DFT results

We ran r2SCAN+rVV10 on an isolated slab with 6 metal-atom layers built from bulk P42/nmc HfO$_2$ in the (110) orientation (orientation given for a 3.6 × 3.6 × 5.2 Å bulk cell, each surface carrying 1 adsorbed NH$_3$ per 26 Å²) (remark: not checked against measurements; the film left that phase as it relaxed, and what it became depends on the search) and found that its mean bond distance from surface OH to its 2 neighbouring cations is 2.15 angstrom and its average Bader charge per surface OH group with 2 cation neighbors is -0.70 e.

We ran r2SCAN+rVV10 on a freestanding (101)-oriented ZrO$_2$ thin film 12 cation layers thick, cut from the ferroelectric orthorhombic Pca2_1 phase (polarization along c, per 37 Å² cell: 3 H$_2$O on each side, 1 H⁺ removed from the positive side and added to the negative side) (remark: not checked against measurements) and found that its d$_{avg}$(OH–cation) for 2-fold coordination at the positive polar surface is 2.29 angstrom, its average Bader charge of OH coordinated to 2 cations on the positively polarized surface is -0.71 e, its d$_{avg}$(OH–cation) for 3-fold coordination at the positive polar surface is 2.31 angstrom, its average Bader charge of OH coordinated to 3 cations on the positively polarized surface is -0.70 e, its ⟨d(M–H$_2$O)⟩ for H$_2$O bound to 1 cation on the P+ face is 2.29 angstrom and its mean atoms-in-molecules (AIM) charge of H$_2$O linked to 1 cation on the positively poled face is -0.01 e.

We ran r2SCAN+rVV10 on a self-supporting (100)-cut sheet of tetragonal anatase (I41/amd) TiO$_2$ made up of 8 layers of cations (2×1 surface unit cell, area 72 Å², H$_2$O adsorbed on both sides, 10 on each) (remark: not checked against measurements) and found that its mean bond distance from surface OH to its 2 neighbouring cations is 1.99 angstrom, its average Bader charge per surface OH group with 2 cation neighbors is -0.60 e, its ⟨q$_{Bader}$⟩ of surface H$_2$O not bound to cations is 0.01 e, its mean metal–ligand bond length of surface H$_2$O species attached to 1 metal centre is 2.21 angstrom and its ⟨q$_{Bader}$⟩ of μ_1-H$_2$O at the surface is 0.01 e.

We ran r2SCAN+rVV10 on a free-standing Hf$_{0.5}$Zr$_{0.5}$O$_2$ slab (parent phase: non-polar orthorhombic Pbcn, orientation: (010), cation layers: 6) (indexed using lattice parameters 4.9, 5.7 and 5.2 Å, alternating planes of hafnium and zirconium, uptake of 2 H$_2$O per 26 Å² cell on each face) (remark: not checked against measurements; it may have no barrier to the lower form; sensitive to the arrangement of H; only metastable) and found that its avg. bond length of OH bound to 2 cations (higher-E$_{vac}$ face) is 2.14 angstrom, its ⟨q$_{Bader}$⟩ for OH coordinated by 2 cations on the higher-E$_{vac}$ surface is -0.70 e, its mean bond distance of H$_2$O attached to 1 cation on the side with the higher vacuum level is 2.31 angstrom and its mean QTAIM charge of H$_2$O bonded to 1 cation at the surface with the higher vacuum energy level is 0.01 e.

We ran r2SCAN+rVV10 on a free-standing (100)-cut slab of CaF₂-type CeO$_2$ (Fm-3m) containing 6 cation planes (3 H$_2$O adsorbed on each surface per 29 Å² cell) (remark: not checked against measurements; some molecules are loosely bound and turn easily; sensitive to the arrangement of H) and found that its avg. bond length of OH bound to 2 cations (higher-E$_{vac}$ face) is 2.37 angstrom, its ⟨q$_{Bader}$⟩ for OH coordinated by 2 cations on the higher-E$_{vac}$ surface is -0.62 e and its mean Bader charge of H2O bound to no cations (at the face with the higher vacuum level) is -0.01 e.

We ran r2SCAN+rVV10 on a free-standing (101) film of 6 cation layers cut from rutile (P42/mnm) SnO2 (with 1 HCl taken up on each face per 27 Å² cell) (remark: not checked against measurements) and found that its mean bond distance from surface OH to its 2 neighbouring cations is 2.07 angstrom and its average Bader charge per surface OH group with 2 cation neighbors is -0.64 e.

When a free-standing β-Ga$_2$O$_3$ (001) slab (C2/m phase) with 6 cation layers (2 HF adsorbed per side per 37 Å², (2×1) surface unit cell, indices of the 12.2 × 3.0 × 5.8 Å bulk cell) is calculated with r2SCAN+rVV10 (remark: not checked against measurements), the mean bond distance from surface OH to its 2 neighbouring cations is 1.92 angstrom and the average Bader charge per surface OH group with 2 cation neighbors is -0.63 e.